Simulation summary

Calculations on a single Ir adatom at an A step (with a square microfacet), with Ru in every second site of its edge, of Ir(111) with transition-state theory on PBEsol (remark: the same calculation in r2SCAN+rVV10 missed its lab check on barriers; the added element's arrangement is assumed) yield a terrace hopping rate per path at 25 °C of 1800 s⁻¹, a terrace hopping rate per path at 100 °C of 130000 s⁻¹, a terrace hopping rate per path at 250 °C of 1.6e+07 s⁻¹ and a terrace hopping rate per path at 400 °C of 2.4e+08 s⁻¹.
With transition-state theory on r2SCAN+rVV10, we obtain for a lone Ir adatom at a square-microfaceted A step on Cu(111) (remark: this method missed its lab check on barriers; the adatom is metastable, as it's lower once it enters or rearranges the surface; only a scale, as the barrier is under 3 kT) a terrace hopping rate per path at 400 °C of 1.9e+11 s⁻¹.
With transition-state theory on RPBE with PBEsol's prefactor, we obtain for a single Rh adatom at an Mg-substituted A-type step of Rh(111), with every second edge atom replaced by Mg (remark: the same calculation in r2SCAN+rVV10 missed its lab check on barriers; the adatom is metastable, as it's lower once it enters or rearranges the surface; the added element's arrangement is assumed; only a scale, as the barrier is under 3 kT) a terrace hopping rate per path at 400 °C of 1.3e+11 s⁻¹.
Calculations on a single adsorbed Ru atom at a B step on Ru(0001) with a triangular microfacet and an ordered Si in every third edge site with transition-state theory on RPBE with PBEsol's prefactor (remark: the same calculation in r2SCAN+rVV10 missed its lab check on barriers; functionals disagree on its spin; the added element's arrangement is assumed) yield a terrace hopping rate per path at 25 °C of 0.22 s⁻¹, a terrace hopping rate per path at 100 °C of 97 s⁻¹, a terrace hopping rate per path at 250 °C of 100000 s⁻¹ and a terrace hopping rate per path at 400 °C of 4.9e+06 s⁻¹.